DFT results

a Σ7(123) grain boundary in Mo with Cl in hole 1 | r²SCAN | excess volume 0.964 Å | specific resistance 1.084 fΩ m²